| crystal | symmetry | method | computed E_gap [eV] |
|---|---|---|---|
| VCu2BiO6 | P-1 | DFT-HSE06 | 3.38 |